According to r²SCAN, U2Re3Si5 (P4/mnc) has a volume per atom of 16.5 Å^3/atom.

At the r²SCAN level, Mg7NbBe8Si16P32 (#82) (remark: the magnetic order is undecided) shows a magnetization M of 0.02 μB/atom.